{"compound": "Ag3AsS4", "space_group": "Pmn21", "method": "hybrid DFT (HSE06)", "computed E_g [eV]": 1.64}
{"compound": "Ru5Pt3Al8", "space_group": "Pm-3m", "method": "hybrid DFT (HSE06)", "computed E_g [eV]": 0.00}
{"compound": "Ba2GeTe4", "space_group": "P21/m", "method": "hybrid DFT (HSE06)", "computed E_g [eV]": 1.23}
{"compound": "hexagonal perovskite Ba5Nb4O15", "method": "DD-PBE0", "computed E_g [eV]": 4.42, "measured": "band gap = 3.85 eV (layered perovskite)"}